{"formula": "amorphous Si4O5N2", "case": "reaction Si-O + H2 → Si-H + H-O of one molecule with one Si-O bond, at one 1.62 Å bond picked as typical, with the attacked Si bonded to 3 O and 1 N, and the leaving O to 2 Si at an angle of 124° to the bond", "xc": "r²SCAN on r²SCAN+rVV10 geometries", "remark": "the same calculation in r2SCAN+rVV10 missed its lab check on reaction energies; a learned potential made the glass; the attacked bond doesn't fully break", "reaction energy relative to the gas-phase molecule and the pristine glass (negative = exothermic) [eV]": 2.13}
{"formula": "Si(100)-(2×1):F with one F on each dimer atom", "case": "etch step (*Ge)(*Si)(*SiF)SiF + F(g) → Si-F-Si, with the radical bridging the two atoms whose bond has parted (F• breaking the Si-Si dimer bond; Ge in place of one of the site's Si neighbours), cell area 1.18 nm²", "xc": "r²SCAN+rVV10", "remark": "not checked against measurements; its electronic state is in doubt", "ΔE_rxn (separated reactants → product) [eV]": -3.84}
{"formula": "cleavage of CH3C(CH)NC(CH2)NC(CH2)CH3* into CH3C(CH)NC(CH2)NC(CH2)CH2* and H* on Al/Cu-terminated η2-CuAl(001) (setting with b shortest and a longest)", "xc": "optB88-vdW//rev-vdW-DF2", "remark": "not checked against measurements", "reaction energy for separately adsorbed reactants and products [eV]": 0.48}
{"formula": "GeO2 (amorphous)", "case": "reaction Ge-O + CH3OH → Ge-OCH3 + H-O of one molecule with one Ge-O bond, search over bonds of this kind, lowest result", "xc": "r²SCAN on r²SCAN+rVV10 geometries", "remark": "the same calculation in r2SCAN+rVV10 missed its lab check on reaction energies; a learned potential made the glass; the attacked bond doesn't fully break", "reaction energy relative to the gas-phase molecule and the pristine glass (negative = exothermic) [eV]": -0.56}
{"formula": "surface reaction Mo(CH3)Cl3* + H* ⟶ MoCl3* + CH4* on the Mo(111) slab", "xc": "RPBE//rev-vdW-DF2", "remark": "this method puts whole depositions too far uphill", "reaction energy for separately adsorbed reactants and products [eV]": -0.88}
{"formula": "α-cristobalite SiO2(101) with a single-silanol surface concentration of 4.9 × 10¹⁴ cm⁻²", "case": "reaction Ga-O-H* + SiH(NMe2)3 → Ga-O-SiH(NMe2)2* + HNMe2 (next cycle's ligand exchange; following O-H* + GaMe3 → O-GaMe2* + CH4 and then O-GaMe2* + H2O → O-GaMe(OH)* + CH4 and then O-GaMe(OH)* + H2O → O-Ga(OH)2* + CH4; the grafted Ga is bonded to one O and one OH of the surface), simulation cell of area 1.63 nm²", "xc": "RPBE//r²SCAN+rVV10", "remark": "not checked against measurements; the starting surface has a lower form", "E(separated products) − E(separated reactants) [eV]": -0.74, "ΔE from infinitely separated reactants to infinitely separated products for the best of the sites tested [eV]": -0.71}
{"formula": "surface reaction CH2CHCH2* + O* ⟶ CH2CHCH* + OH* on the Ir(100) slab", "xc": "rev-vdW-DF2", "remark": "not checked against measurements", "reaction energy for separately adsorbed reactants and products [eV]": -0.39}
{"formula": "reaction CoCl2* + Si* → CoCl* + SiCl* on Co/Si-terminated CoSi(100) precovered with 13.7 Si per nm²", "case": "A = 1.17 nm²", "xc": "RPBE//rev-vdW-DF2", "remark": "this method puts whole depositions too far uphill; it may split as it lands; the surface itself rearranges; the layer rearranges into a higher form than its reference, and a lower one may exist", "reaction energy for separately adsorbed reactants and products [eV]": -1.13}
{"formula": "the reaction SiH4* → SiH3* + H* on Si-terminated NbSi2(10-12) precovered with 5.2 I per nm²", "case": "1.53 nm² cell", "xc": "optB88-vdW//rev-vdW-DF2", "remark": "not checked against measurements; the layer rearranges into a higher form than its reference, and a lower one may exist; an adsorbed state may be short-lived", "reaction energy for separately adsorbed reactants and products [eV]": -0.67}
{"formula": "fragmentation of surface-bound SiClOCH3 into CH3O and SiCl adsorbates on ZrSi2(021) (Si as the terminating layer, unit cell edges c < a < b)", "xc": "rev-vdW-DF2", "remark": "not checked against measurements", "reaction energy for separately adsorbed reactants and products [eV]": -0.76}
{"formula": "clean cobalt (0001) surface", "case": "reaction TiCl2* → TiCl* + Cl* (further dissociation; following TiCl4 → TiCl3* + Cl* and then TiCl3* → TiCl2* + Cl*; the grafted Ti is bonded to four Co of the surface), surface supercell of 0.84 nm²", "xc": "RPBE//r²SCAN+rVV10", "remark": "not checked against measurements", "reaction energy [eV]": 0.40}
{"formula": "amorphous Zn2SiO4", "case": "reaction Si-O + HCl → Si-Cl + H-O of one molecule with one Si-O bond, at one 1.61 Å bond picked for a low transition state, with the attacked Si bonded to 4 O, and the leaving O to 1 Si and 2 Zn at angles of 100° and 163° to the bond", "xc": "rev-vdW-DF2 on r²SCAN+rVV10 geometries", "remark": "the same calculation in r2SCAN+rVV10 missed its lab check on reaction energies; a learned potential made the glass; other bonds change too; the search is unsure in glasses with a metal; the molecule splits at another bond first", "reaction energy relative to the gas-phase molecule and the pristine glass (negative = exothermic) [eV]": 0.77}
{"formula": "reaction TiCl4* + SiCl3* → TiCl3* + SiCl4* on Si/Ti-terminated C54-TiSi2(131) (axes a < b < c)", "xc": "optB88-vdW//rev-vdW-DF2", "remark": "this method puts whole depositions too far uphill", "reaction energy for separately adsorbed reactants and products [eV]": 1.39}
{"formula": "hydroxylated hexagonal La2O3(0001), with 10.0 OH per nm²", "case": "reaction O-H* + O-AlMeCl* → (O)2AlCl* + CH4 (later ligand exchange; following O-H* + AlMe2Cl → O-AlMeCl* + CH4; the grafted Al is bonded to one O and one OH of the surface), 1.20 nm² cell", "xc": "HSE06-D3(BJ)//r²SCAN+rVV10", "remark": "not checked against measurements", "reaction energy to the separated products [eV]": 0.56, "E_rxn to the isolated products, best site sampled [eV]": -0.41, "energy of reaction to the adsorbed products (desorption not included) [eV]": 1.01}
{"formula": "reaction CH3* → CH2* + H* on Si-terminated CoSi2(111) precovered with 5.4 CH3 per nm²", "case": "A = 1.12 nm²", "xc": "optB88-vdW//rev-vdW-DF2", "remark": "not checked against measurements; the surface itself rearranges; the layer rearranges into a lower form than its reference", "reaction energy for separately adsorbed reactants and products [eV]": 0.43}
{"formula": "AlN(0001) surface with spectator H adatoms away from the reaction site", "case": "reaction In(CH3)3(g) + NH2* → NH(In(CH3)2)* + CH4(g) (exchange with a surface group; the two bonds swap partners) at a surface Al atom, 0.75 ML H coverage, H on an adjacent Al, 1.00 nm² surface cell", "xc": "r²SCAN+rVV10", "remark": "not checked against measurements; other bonds change too; the surface rearranged as it relaxed", "energy of reaction between isolated reactants and isolated products [eV]": -2.24, "pre-desorption reaction energy, from separated reactants to adsorbed products [eV]": -2.41, "energy required to desorb the gaseous product [eV]": 0.18}
{"formula": "surface reaction CH2C(O)CHCHCHC* + O* ⟶ CH2C(O)CCHCHC* + OH* on the Pt(111) slab", "xc": "RPBE//rev-vdW-DF2", "remark": "not checked against measurements", "reaction energy for separately adsorbed reactants and products [eV]": -0.14}
{"formula": "CH3CC(a) → CH2CC(a) + H(a) on HfN(100)-Hf/N", "xc": "rev-vdW-DF2", "remark": "not checked against measurements", "reaction energy for separately adsorbed reactants and products [eV]": -0.08}
{"formula": "reaction NiCpN* → Ni(Cp)* + N* on Al-terminated Ni2Al3(10-11)", "xc": "RPBE//rev-vdW-DF2", "remark": "this method puts whole depositions too far uphill", "reaction energy for separately adsorbed reactants and products [eV]": -1.88}
{"formula": "the reaction HCOOH* → HCO* + OH* on Ru(0001) precovered with 3.1 Me-amd per nm²", "case": "1.59 nm² cell, Me-amd: N,N'-dimethylacetamidinate", "xc": "rev-vdW-DF2", "remark": "not checked against measurements; an adsorbed state may be short-lived", "reaction energy for separately adsorbed reactants and products [eV]": -0.59}
{"formula": "LiF(100) surface", "case": "ligand transfer F* + CH3COOH → CH3COO* + HF, which hands CH3COO to a top Li atom (originally bonded to 5 F), cell area 1.18 nm²", "xc": "RPBE//r²SCAN+rVV10", "remark": "not checked against measurements; the ligand ends on another atom", "E_rxn, isolated reactants to isolated products [eV]": 0.95}
{"formula": "chlorinated monoclinic HfO2(-111) surface at a Cl coverage of 9.2 nm⁻²", "case": "ligand transfer Cl* + Hacac → acac* + HCl, which hands acac to a top Hf atom (originally bonded to 4 O and 3 Cl), cell area 1.31 nm²", "xc": "ωB97M-V//r²SCAN+rVV10", "remark": "not checked against measurements; a far lower form of the product probably exists; includes the strain of a crowded layer", "E_rxn, isolated reactants to isolated products [eV]": 0.23, "energy of the adsorbed product state with respect to the separated reactants [eV]": -0.12, "E_des(product) [eV]": 0.35}
{"formula": "surface reaction CHCHCCHCHCHO* + O* ⟶ CHCHCCHCHCO* + OH* on the Rh(100) slab", "xc": "rev-vdW-DF2", "remark": "not checked against measurements", "reaction energy for separately adsorbed reactants and products [eV]": -0.46}
{"formula": "otherwise clean InP(111)A-2×2", "case": "reaction H2(g) + Cl* → H* + HCl(g) (exchange with a surface group; the molecule's H atom bonds to the surface group's Cl atom, and the rest of the molecule stays on the surface) at a surface In atom, a neighbouring P bears H, 1.80 nm² cell", "xc": "rev-vdW-DF2//r²SCAN+rVV10", "remark": "not checked against measurements", "energy of reaction between isolated reactants and isolated products [eV]": 1.27}